DFT (r2SCAN) run on NbP (I41md), free-standing 1.09 nm thick (112) film, 10 atomic layers, unlike faces with the top one Nb-terminated, with 3.4 O atoms/nm² adsorbed in an ordered layer on the top face, 300 K, current along [1-10], by projection on atomic spheres finished: share of the ballistic conductance (layer 6 from the top, P) = 1.0 %, share of the ballistic conductance (layer 7 from the top, Nb) = 12.9 %, share of the ballistic conductance (layer 8 from the top, P) = 1.0 %, share of the ballistic conductance (layer 9 from the top, Nb) = 36.5 %, share of the ballistic conductance (layer 10 from the top, P) = 2.2 %
DFT (PBEsol) run on Co (P63/mmc), free-standing 1.19 nm thick (0001) film, 6 atomic layers, with 9.6 O atoms/nm² adsorbed in an ordered layer on the top face, 300 K, current along [11-20], by projection on atomic spheres finished: share of the ballistic conductance (layer 6 from the top) = 18.8 %
DFT (r2SCAN) run on PdSi (Pnma, orthorhombic), suspended (010)-oriented film, 0.86 nm in thickness,, 5 atomic layers, 300 K, current along [100], by projection on atomic spheres finished: share of the ballistic conductance (layer 1 from the top, Pd/Si) = 24.3 %, share of the ballistic conductance (layer 2 from the top, Pd/Si) = 18.0 %, share of the ballistic conductance (layer 3 from the top, Pd/Si) = 15.4 %
DFT (r2SCAN) run on Cu (Fm-3m, cubic), suspended (110)-oriented film, 1.14 nm in thickness,, 9 atomic layers, with 5.5 H atoms/nm² adsorbed in an ordered layer on the top face, 300 K, current along [1-10], by projection on atomic spheres finished: share of the ballistic conductance (layer 6 from the top) = 11.6 %, share of the ballistic conductance (layer 7 from the top) = 10.9 %, share of the ballistic conductance (layer 8 from the top) = 11.1 %, share of the ballistic conductance (layer 9 from the top) = 10.0 %
DFT (r2SCAN) run on Si2Zr (Cmcm, orthorhombic), suspended (110)-oriented film, 0.48 nm in thickness,, 8 atomic layers, both faces Si-terminated and cut 0.37 Å above the next Si layer, 300 K, current along [001], by projection on atomic spheres (remark: partly reconstructed from the ideal cut) finished: share of the ballistic conductance (layer 1 from the top, Si) = 8.7 %, share of the ballistic conductance (layer 2 from the top, Si) = 7.8 %, share of the ballistic conductance (layer 3 from the top, Si) = 7.2 %, share of the ballistic conductance (layer 4 from the top, Zr) = 26.3 %
DFT (r2SCAN) run on Ti (P63/mmc, hexagonal), suspended (0001)-oriented film, 1.16 nm in thickness,, 5 atomic layers, 300 K, current along [11-20], by projection on atomic spheres (remark: magnetic here, unlike the bulk, perhaps spuriously; functionals differ widely on its moments) finished: share of the ballistic conductance (layer 1 from the top) = 21.0 %, share of the ballistic conductance (layer 2 from the top) = 17.6 %, share of the ballistic conductance (layer 3 from the top) = 22.8 %
DFT (r2SCAN) run on Si2Ta (P6222, hexagonal), suspended (10-11)-oriented film, 1.13 nm in thickness,, 29 atomic layers, both faces Si-terminated and cut 0.67 Å above the next Si layer, 300 K, current along [1-210], by projection on atomic spheres finished: share of the ballistic conductance (layer 1 from the top, Si) = 1.4 %, share of the ballistic conductance (layer 2 from the top, Si) = 2.8 %, share of the ballistic conductance (layer 3 from the top, Si) = 2.6 %, share of the ballistic conductance (layer 4 from the top, Si) = 1.7 %, share of the ballistic conductance (layer 5 from the top, Ta) = 8.6 %, share of the ballistic conductance (layer 6 from the top, Ta) = 6.4 %
DFT (r2SCAN) run on AsTa (I41md, tetragonal), freestanding nanowire (growth direction [100], diameter 1.86 nm), 54 atoms per repeat, as Ta27As27, 300 K, current along the wire, by projection on atomic spheres (remark: partly reconstructed from the ideal cut; magnetic here, unlike the bulk, perhaps spuriously) finished: share of the ballistic conductance (on the undercoordinated atoms) = 51.0 %